arsenic vacancy near the interface of (110)-oriented In0.5Ga0.5As with Al2O3 (9.1 Å from interface 2 toward the In0.5Ga0.5As bulk, bottom (110) In0.5Ga0.5As/Al2O3 boundary, bonds to 2 Ga + 2 In) was studied in hybrid DFT (HSE06) (remark: one site in one model; one charge is only metastable; this method missed its lab check), where its E_t − E_v (+3/+1), In0.5Ga0.5As equals -0.24 eV, its thermodynamic transition level (+3/+1), energy below the conduction band edge of In0.5Ga0.5As equals 0.76 eV, its (+3/+1) charge transition level above the VBM of amorphous Al2O3 equals 3.13 eV, its CTL (+3/+1) depth below the a-Al2O3 CBM equals 2.31 eV, its E_t − E_v (+2/+1), In0.5Ga0.5As equals -0.54 eV and its thermodynamic transition level (+2/+1), energy below the conduction band edge of In0.5Ga0.5As equals 1.06 eV.